compound  space group  case  functional  remark  result
gaseous NbO(OH)2  -  name: dihydroxooxoniobium  B2GP-PLYP-D3(BJ)//ωB97X-D3(BJ)  not checked against measurements  vertical ionization energy 7.82 eV; IP_ad 7.55 eV; vertical electron affinity (VEA) 0.77 eV; adiabatic electron affinity 0.94 eV; anion vertical electron detachment energy (VEDE) 1.00 eV
gas-phase ion-pair formation e⁻ + Si(NMe2)(OMe)2 → Si(OMe)2⁺ + NMe2⁻ + e⁻  -  -  r2SCAN-D4//ωB97X-D3(BJ)  not checked against measurements  0 K thermochemical threshold energy 9.87 eV
cyclo[C(CHCH<sub>2</sub>)CHCHCHCH]* + O* → cyclo[C(CHCH)CHCHCHCH]* + OH* on Ir(111)  -  -  rev-vdW-DF2  -  length of the breaking C-H bond in the transition state 1.45 Å; d<sub>TS</sub>(H-O), forming bond 1.19 Å; absolute value of the transition-state imaginary frequency, frozen slab 1449 1/cm; Bader charge on the adsorbate in the transition state (net) -0.84 e; zero-point vibrational energy correction to the forward reaction barrier -0.18 eV
RhSi  Pnma  free-standing 0.32 nm thick (001) film, 4 atomic layers, both faces Si-terminated and cut 0.93 Å above the next Rh layer  RPBE on rescaled r2SCAN geometries  the relaxation wasn't fully converged; functionals differ widely on its moments  DOS at E<sub>F</sub> 1.18 states/(eV atom)
reaction Ta(CH3)3Cl2(g) + 4 [Al(CH3)2Cl]2(g) → Al3Ta(s) + 5 Al(CH3)Cl2(g) + 14 CH3(g)  -  -  CCSD(T) with measured sublimation enthalpies and rev-vdW-DF2's formation energy of the solid  -  ΔH(298 K) of reaction 26.88 eV
O2 adsorbed on N/Ti-terminated TiN(100)  -  -  detailed balance with unit sticking on RPBE//rev-vdW-DF2  the same calculation in rev-vdW-DF2 missed its lab check on binding energies  log10 of the desorption rate constant in s⁻¹ at 200 °C -8.1; log10 of the desorption rate constant in s⁻¹ at 300 °C -3.7; log10 of the desorption rate constant in s⁻¹ at 400 °C -0.7
aqueous [Co(C4H4NO2)(H2O)5]⁺  -  octahedral, quartet, ligand bound by 1 amide N; ligand, in any protonation state: succinimidate  ωB97M-V/SMD//B3LYP-D4 with 12 explicit outer waters  -  total IAO charge on the outer water molecules 0.32 e
the gas-phase dissociative ionization e⁻ + VO(OMe)2 → VO(OMe) + OCH3⁺ (rearranged) + 2 e⁻  -  -  PBE0-D3(BJ)//ωB97X-D3(BJ)  not checked against measurements  0 K thermochemical threshold energy 11.47 eV
hydrogenated amorphous carbon (a-C:H, 36 at.% H, C<sub>96</sub>H<sub>54</sub> cell)  -  reaction C=C + HF → C(F)-CH of one molecule with one C=C bond, at one 1.32 Å bond picked as typical, with the attacked C bonded to 3 C, and the double bond's other C to 3 C at angles of 116° and 126° to the bond  rev-vdW-DF2 on r2SCAN+rVV10 geometries  not checked against measurements; the glass is a bond-switching model  energy of the pre-reaction complex relative to the gas-phase molecule and the bare glass -0.49 eV
gaseous ZnCl(dmae)  -  name: chloro(2-dimethylaminoethoxo)zinc  binary-encounter-Bethe (BEB) theory on Hartree-Fock orbitals with an ωB97M-V threshold  not checked against measurements  Maxwellian EII rate coefficient at kT_e = 2 eV 3.4e-16 m³/s; Maxwellian EII rate coefficient at kT_e = 3 eV 2.9e-15 m³/s; Maxwellian EII rate coefficient at kT_e = 5 eV 2.1e-14 m³/s; Maxwellian EII rate coefficient at kT_e = 10 eV 1.2e-13 m³/s
perovskite-phase BaTiO<sub>3</sub> with Sn occupying 1 of the Ti sites in 8 formula units  -  single-domain R3m phase at 0 K, strain fixed at the stress-free geometry, pseudocubic a ≤ b ≤ c  r2SCAN+rVV10 with PBEsol's Born charges and ε∞  this method missed its lab check; the cell is polar, so this may be a frozen ferroelectric's response  average total (electronic + ionic) dielectric constant 39.2; static dielectric constant along a 39.2; b-axis static dielectric constant 39.2; c-axis static dielectric constant 39.2
corundum (alumina)  -  carbon substituting for aluminum, charge +2, spin 1/2, about C1 symmetry, nucleus: Al with 5 O at 1.80 to 1.93 Å, 1.88 Å from the atom with the most spin  r2SCAN on HSE06 geometries  the isotropic part lacks core polarization  ²⁷Al isotropic hyperfine coupling constant -18.3 MHz; ²⁷Al anisotropic hyperfine constant b (A∥ = a + 2b) 0.86 MHz
unsupported 8-cation-layer ZrO<sub>2</sub> (-101) slab cleaved from the monoclinic P21/c phase  -  surface cell: 1 × 2, adsorbates: none  PBEsol on r2SCAN+rVV10 geometries  not checked against measurements  surface energy γ (mean of both faces) 1.34 J/m²; energy difference E − E<sub>m</sub> (m: bulk monoclinic P21/c phase) 370.3 meV per cation; magnitude of the vacuum-level step across the film 0.00 eV
reaction in which H<sub>2</sub>O<sub>2</sub> in water oxidizes the germanium–silicon bond of the SiGe model cluster Ge(SiH<sub>3</sub>)<sub>3</sub>-SiH<sub>3</sub>  -  3 additional explicit water molecules, 1 M etchant, single-step oxidation  LC-ωPBE-D3(BJ)/SMD//B3LYP-D4  this method missed its lab check  ΔG<sub>RC</sub> relative to isolated reactants (T = 25 °C) 28.4 kJ mol⁻¹; Gibbs energy of the transition state relative to the separated reactants (Ge-O forms, Si-O forms, Ge-Si breaks, O-O breaks and 3 H transfers, 25 °C) 141.0 kJ/mol; Gibbs energy ΔG of the post-reactive complex relative to the reactants at infinite separation (25 °C) -371.5 kJ mol⁻¹
H2S adsorbed on GaN(0001), with OH on three in four of the top Ga atoms and H2O on the rest  -  coverage 0.95 per nm², intact  r2SCAN+rVV10  not checked against measurements; the slab has an unscreened polarization field; the surface is metastable, as it has a lower form  adsorption energy (negative if bound) -0.38 eV
Ca<sub>2</sub>Au<sub>2</sub>Pb  P4/mbm  relaxed using the r2SCAN functional  LAK + Boltzmann transport with a constant mean free path  the same calculation in r2SCAN missed its lab check; the mean Hall coefficient's sign depends on the scattering that is assumed  normal Hall coefficient at 295 K (low field along a, negative for n-type conduction) -1.14 ×10⁻¹⁰ m³/C; low-field ordinary Hall coefficient R<sub>H</sub> at 295 K for B ∥ c -0.157 ×10⁻¹⁰ m³/C; orientation-averaged normal Hall coefficient at 295 K (low field, negative for n-type conduction) -0.809 ×10⁻¹⁰ m³/C
WSi<sub>2</sub> (C11b) (321) twin boundary  -  -  PBEsol + SOC + Landauer transport  the same calculation in r2SCAN missed its lab check on pure metals' clean boundaries; sensitive to the cell, as the crystal has few channels  area-specific resistance 23.3 fΩ m²; 1 − T̄ (T̄ = mean electron transmission probability) 76.0 %; area-normalised Landauer conductance, G/A 0.03259 ×10¹⁵ S/m²
a-SiO<sub>2</sub> (4.1 OH/nm²)  -  band of the antisymmetric Si-O stretch of O bonded to two Si (one mode per cell) at the reacting site after the step O-H* + SiMe3Cl → O-SiMe3* + HCl, simulation cell of 1.5 nm²  PBEsol  not checked against measurements; one small patch, and a learned potential made the glass; the product may have lower forms; rough, from few k-points  sum of the two in-plane components of the infrared intensity per cell 330 km/mol
CF<sub>2</sub> on 4H-SiC(0001) terminated by one H atom per surface Si atom  -  adsorbed as the whole molecule, 1.02 per square nanometre  ωB97M-V//r2SCAN+rVV10  not checked against measurements; at best metastable, as a reacted form is lower in r2SCAN+rVV10  adsorption energy (negative if bound) -0.13 eV
Ru(0001) slab with H adatoms in threefold fcc sites at full monolayer coverage  -  O atom (in H2O2; bonded to H and O, and to Ru of the surface) of reacted O3 (split into H2O2 (with H2 from the slab, on Ru) and O (on Ru)), adsorbate coverage of 0.99 per nm²  r2SCAN on r2SCAN+rVV10 geometries  other products may be lower  ground-state Bader charge of O -0.69 e; O Bader charge (core-hole state, incl. hole charge) -0.55 e; ΔN<sub>Bader</sub> of the adsorbate (core-hole state minus ground state, overestimates charge transfer) 0.68
IrAl  Pm-3m  freestanding 0.64 nm (110) film, thickness: 3 atomic layers, top-side adsorbate: ordered N at 7.9 atoms/nm², temperature: 300 K, transport direction: [001], partitioning: atomic-sphere projection  r2SCAN  the adsorbed layer is unstable against desorbing as molecules  G<sub>ads</sub>/G<sub>total</sub> (ballistic, adsorbed N) 12.3 %; ballistic conductance projected onto layer 1 from the top (Al + Ir), normalized to the total 35.8 %; ballistic conductance projected onto layer 2 from the top (Al + Ir), normalized to the total 23.0 %; ballistic conductance projected onto layer 3 from the top (Al + Ir), normalized to the total 28.9 %
Ru at the fcc Cu Σ13 (510)[001] symmetric tilt boundary  -  replacing copper 2.2 Å from the grain-boundary plane, one solute atom for every 0.98 nm²  r2SCAN  this method missed its lab check  E<sub>seg</sub> vs. substitutional solute in bulk Cu (E<sub>seg</sub> < 0: segregation favored) -0.01 eV
w-aluminum nitride  -  aluminum vacancy neighboring an interstitial hydrogen atom, energetically preferred configuration in each charge state  r2SCAN  the spin is unsure; not checked against measurements  V<sub>rel</sub> (q = 0) 3.3 Å³; rate of change of formation energy with (001) in-plane biaxial tensile strain at charge 0 -69 meV/%; strain derivative of the defect formation energy for uniaxial stress along [100] (tensile strain positive), charge state 0, minimum over defect orientations -33 meV/%; dE_f/dε for uniaxial stress ∥ [100] (ε > 0 in tension, q = 0, max. over orientations) -9 meV/%
adlayer of dmap on Ni/Si-terminated NiSi(111)  -  1.16 nm² cell, dmap: 1-dimethylamino-2-propoxide  rev-vdW-DF2  not checked against measurements; may be far too high, as forms that rebuild the surface were set aside  average formation energy per adsorbate at a coverage of 5.2 nm⁻², relative to gas-phase CH<sub>4</sub>, H<sub>2</sub>O, NH<sub>3</sub> and H<sub>2</sub> 4.83 eV
amorphous indium gallium zinc oxide with an atomic ratio of In:Ga:Zn = 3:1:1  -  In atom (bonded to 6 O; 3.51 Å from the defect) at an O vacancy (charge 0; the missing O was bonded to 2 In and 1 Ga; nearest metals Ga at 1.6 Å, In at 1.9 Å, In at 2.6 Å, In at 3.5 Å and In at 3.7 Å)  LAK on r2SCAN geometries  such values missed their lab check, which had only other elements; a learned potential made the glass; it may ionize in a larger cell  ¹¹⁵In NMR quadrupolar coupling parameter C_Q 169 MHz
electron-attachment-induced cleavage of vapor-phase MnBr(CO)₅ into neutral Mn(CO)₅ and the atomic bromine anion  -  -  r2SCAN-D4//ωB97X-D3(BJ)  not checked against measurements  0 K thermochemical threshold energy -0.67 eV
breakdown of Co(CO)(NO) already adsorbed on Al/Co-terminated CoAl(110) into Co(CO)* and NO*  -  -  optB88-vdW//rev-vdW-DF2  the same calculation in rev-vdW-DF2 missed its lab check; the saddle has no imaginary mode on a rigid slab  E<sub>a</sub> from the adsorbed reactant 0.52 eV
coincidence interface of B20 CoSi(001) with N-terminated TiN(111)  -  domain-matched at 6:15 surface unit cells, 0° twist, TiN carrying strains of 1.5% and -2.4%  RPBE  not checked against measurements; an idealized interface; the interface was relaxed in a higher electronic state; its electronic or magnetic state is unsure  energy per unit area to cleave the CoSi just behind its interfacial layer 3.04 J/m²
the gas-phase reaction Ga(NEtMe)3 → Ga(NEtMe)2 + NEtMe  -  -  PBE0-D3(BJ)  not checked against measurements  BDE_298 289.5 kJ mol⁻¹; ΔrS(298 K, 1 bar) 210 J/(mol K)
reaction iPr-dad* → CH3CH(CH3)NCHCH* + CH3CH(CH3)N* on Si-terminated NiSi2(111)  -  iPr-dad: 1,4-diisopropyl-1,4-diazabutadiene  rev-vdW-DF2  -  length of the breaking C-N bond in the transition state 2.00 Å; absolute value of the transition-state imaginary frequency, frozen slab 432 1/cm; Bader charge on the adsorbate in the transition state (net) -1.92 e; zero-point vibrational energy correction to the forward reaction barrier -0.08 eV
bare MgO(100)  -  reaction Mg* + Hhfac(g) → Mg(hfac)* + H* (on O) at a top Mg atom (originally bonded to 5 O), 1.41 nm² cell  r2SCAN+rVV10  not checked against measurements  ΔE<sub>uptake</sub> of the ligand -2.21 eV
gas-phase dissociative ionization e⁻ + Ir(EtCp)(cod) → Ir(EtCp)⁺ + cod + 2 e⁻  -  cod: 1,5-cyclooctadiene  PBE0-D3(BJ)//ωB97X-D3(BJ)  not checked against measurements  0 K thermochemical threshold energy 11.57 eV